Simulation summary

r²SCAN + T-matrix run on 3C-SiC [F-43m, #216], H at an interstitial site (H_i), charge +1 (remark: not checked against measurements; the defect's scattering is probably a little low; a charged defect's resonance can depend on the cell's size; rough, as an atom is too loosely held to be harmonic; its structure depends on the supercell's size) finished: ν_res, lowest resonant scattering frequency of phonons, sharp or broad, from phase shifts = 2.0 THz